First-principles data

SiO2 on 4H-SiC(1-100), Si atom (bonded to 4 O at 1.58 to 1.81 Å; 3.9 Å from the defect's centre; 3.0 Å into the amorphous SiO2 from the interface) at an O vacancy (charge +1; spin moment 1 μB; 4.6 Å into the amorphous SiO2 from the interface) in a stack
functional: PBEsol ΔSCF on HSE06 geometries
remark: atoms' shifts narrowly missed their lab check; one small model of the interface; atoms move off their sites; the frozen core made Si's shifts 12% too large in test molecules
final-state (screening) part of the Si 2p shift (relative to the same atom without the defect): -0.21 eV